First-principles data

Calculations on a two-dimensional crystal of gallium sulfide GaS with PBE0@PBE yield a computed bandgap energy of 3.9 eV.
Calculations on monoclinic indium gallium oxide InGa3O6 (space group Cm) ((100) plane strained biaxially by -1.6%) with DFT-PBEsol yield a mean atomic volume of 11 Å3/atom.
With DFT-r2SCAN, we obtain for tetragonal Nb-Ni-Al compound NbNiAl2 (space group I-4m2) a mean atomic volume of 15 Å3/atom.
Calculations on HfTlAlBi2 (space group P-4m2) with r2SCAN+rVV10 yield an electronic DOS in a window of about ±0.2 eV centered on the Fermi energy of 0.626 states/eV per atom.
With PET-MAD-S 1.6 (machine-learned potential), we obtain for SnBi2Te4 (space group I-4m2) an E_f of -0.2 eV per atom. Measurements on SnBi2Te4 (R-3m) find a formation enthalpy of -170.5 kJ/mol (298 K, EMF).
With DFT-PBEsol, we obtain for monoclinic scandium copper indium oxide ScCu2InO4 (space group C2/m) a mean atomic volume of 13 Å3/atom.
Calculations on Mn3Ru3In2C2 (space group P-4m2) with DFT-PBEsol yield a unit cell dimension a of 3.975 Å, a c of 7.956 Å, a mass per unit volume of 9.535 g/cm³ and an average distance from each atom to its closest neighbor of 2.134 Å.
With Stillinger-Weber (force field), we obtain for rhombohedral cadmium mercury sulfide CdHgS2 (space group R3m) (ε_[11-20] = +1%, uniaxial) a frequency of the lowest Γ-point optical mode (negative values denote imaginary frequencies) of 74.13 cm⁻¹.
Calculations on trigonal WReSe2Te2 (space group P3m1) with DFT-r2SCAN yield a net magnetization of 0.2 μB per atom.
With HSE06@PBE, we obtain for orthorhombic Li4C2PN3 (space group Amm2) a computed min. direct gap of 2.966 eV.
With PET-OMat-S (machine-learned potential), we obtain for Pd3Ni5Ge2Si2 (space group P3m1) a polycrystalline shear modulus in the Voigt-Reuss-Hill approximation of 34.23 GPa, a modulus of elasticity (Hill average) of 94.28 GPa, a C11 of 246.6 GPa, a C12 of 179.4 GPa, a C13 of 115.2 GPa and a C33 of 100.9 GPa.
With CHGNet 0.3.0 (machine-learned potential), we obtain for monoclinic ZnSiO3 (space group C2/m) ((010) plane strained biaxially by -0.8%) a total energy per atom referenced to zero strain of 1.227 meV atom⁻¹ and an average in-plane stress (tensile positive) of -2.438 GPa.
Calculations on monoclinic iron cobalt boride FeCoB2 (space group P2_1/m) ((001) plane strained biaxially by -0.8%) with PET-OMat-S (machine-learned potential) yield a mean atomic volume of 8 Å3/atom.
With PBE+D3, we obtain for fluorite CdF2 (space group Fm-3m) (at 8 GPa) a conduction-band effective mass of 0.38 mₑ. Experiment gives CdF2 (Fm-3m) at ambient pressure an electron mass of 0.4 m_e.
With DFT-PBE, we obtain for tetragonal ZrGeO4 (space group P-4m2) (remark: doubtful) a directionally averaged hole effective mass (harmonic mean) of 1.598 mₑ.
Calculations on SiGe5N8 (space group Pm) with DFT-PBE yield a conduction-band effective mass of 0.27 mₑ.
With DFT-PBEsol, we obtain for a sheet of BN an average in-plane Young's modulus of the sheet of 276.8 N/m.
Calculations on rhombohedral Al2AsSb (space group R3m) ((0001) plane strained biaxially by +1%) with DFT-PBEsol yield a lattice strain Δd/d0 of the (0001) planes of -0.543 %.
With DFT-PBEsol, we obtain for tetragonal strontium aluminum hafnium oxide SrAl2HfO6 (space group P4/mmm) a directionally averaged hole effective mass (harmonic mean) of 0.811 mₑ.
Calculations on orthorhombic Cd2ZnSeTe2 (space group Imm2) ((100) plane strained biaxially by +2%) with SevenNet-0 (machine-learned potential) yield a mean atomic volume of 32 Å3/atom.
Calculations on monoclinic Co5Ge2Si3 (space group C2/m) ((001) plane strained biaxially by +0.75%) with DFT-PBEsol yield a mean atomic volume of 11 Å3/atom.
Calculations on monoclinic Ti-Mo-Al compound TiMoAl4 (space group P2/c) with MACE-MPA-0 (machine-learned potential) yield a bulk modulus K of 149 GPa.
Calculations on monoclinic hafnium zirconium titanium oxide HfZrTi2O8 (space group Cm) (+2.25% shear deformation between [010] and [100]) with GLLB-SC yield a computed bandgap energy of 5.1 eV.
With GFN1-xTB (tight binding), we obtain for Ga3AlN4 (space group P-43m) (+2% biaxial strain in the (110) plane) a mean atomic volume of 13 Å3/atom.